When F on O's site in amorphous In-Ga-Zn oxide (In:Ga:Zn = 2:1:2) (at an O site originally bonded to Zn at 2.03 Å, Zn at 2.08 Å, In at 2.11 Å, In at 2.25 Å, Fermi level at the conduction band minimum, against ½F2 and ½O2) is calculated with r2SCAN (remark: a learned potential made the glass; not checked against measurements; one site in one model; in a larger cell the conduction band may take its electrons), the formation energy in charge state -1 is 0.40 eV.

When CH3CH adsorbed on Mo/Si-terminated tetragonal MoSi2(110) is calculated with rev-vdW-DF2 (remark: this method missed its lab check), the formation energy referenced to gas-phase CH4 and H2 is 1.16 eV.